| Compound | Space group | Theory | Result |
|---|---|---|---|
| Sr2AuSi | Amm2, No. 38 | r2SCAN | field gradient Vzz (Au) -42.4 ×10²¹ V/m²; field gradient's asymmetry (Au) 0.06; quadrupole coupling size (Au) 561 MHz; highest NQR line (Au) 281 MHz |
| MnPdPtIn | I-4m2, No. 119 | r2SCAN | field gradient Vzz (Pt) -3.41 ×10²¹ V/m²; field gradient's asymmetry (Pt) 0.76 |